Simulation summary

Formula, Symmetry, System, Functional, Remark, Result
tetragonal TiNi₃In₂, "P4/mmm, tetragonal", -, r2SCAN meta-GGA, -, ΔE_f -0.27 eV atom⁻¹
tetragonal BeZn₃Te₄, "I-42m, tetragonal", biaxially strained by +1% in the (001) plane, r2SCAN meta-GGA, -, low-frequency dielectric constant 10.1
tetragonal CoB, "I4₁/amd, tetragonal", -, MACE-MPA-0 (machine-learned potential), -, ΔE_f -0.34 eV atom⁻¹
orthorhombic ScHf₂N, "Cmmm, orthorhombic", -, DFT (PBEsol), -, calculated energy band gap 0.00 eV
In3NSb2, I-4m2, -, r2SCAN meta-GGA, -, atomic volume 27.3 A^3/atom
tetragonal AgCu, "P4/nmm, tetragonal", -, HSE06 hybrid DFT, -, electronic density of states near the Fermi level (within about 0.2 eV) 0.218 states/eV per atom
tetragonal MoNiCu₂, "P4mm, tetragonal", -, DFT (PBEsol), -, ΔE_f 0.05 eV atom⁻¹
rhombohedral TaMoCN, "R3m, rhombohedral", using the TaNbCN cell parameters, r2SCAN meta-GGA, -, in-plane ρλ product 7.441 10⁻¹⁶ Ω m²; ρ_0λ along c 37.67 10⁻¹⁶ Ω m²
trigonal GeSi₂C₂Sn, "P3m1, trigonal", -, DFT (PBEsol), -, lowest zone-centre optic mode frequency (negative when imaginary) 90.33 cm-1
orthorhombic SrCuZn₂Ga, "Imm2, orthorhombic", -, r2SCAN meta-GGA, -, atomic volume 19.4 A^3/atom
trigonal RbNiAsF₆, "P3, trigonal", -, CHGNet 0.3.0 (machine-learned potential), doubtful, atomic volume 18.0 A^3/atom
tetragonal ZrGaIn₂, "I4/mmm, tetragonal", -, PET-OMAD-S (machine-learned potential), without LO-TO splitting, top zone-centre optical mode 186 cm-1
rhombohedral ordered GaP₀.₅Sb₀.₅, "R3m, rhombohedral", -, HISS+SOC, -, atomic volume 24.0 A^3/atom
tetragonal Cs₂HfCl₄Br₂, "I4/mmm, tetragonal", -, DFT (PBEsol), -, atomic volume 32.3 A^3/atom
orthorhombic VTaNbC₃, "Imm2, orthorhombic", -, r2SCAN meta-GGA, -, electronic density of states near the Fermi level (within about 0.2 eV) 0.433 states/eV per atom; intraband plasma frequency ω_p (isotropic average) 6.121 eV; orientation-averaged ρλ product 7.987 10⁻¹⁶ Ω m²
rhombohedral Ge₂Sn₇C, "R3m, rhombohedral", -, r2SCAN meta-GGA, -, lowest zone-centre optic mode frequency (negative when imaginary) 29.57 cm-1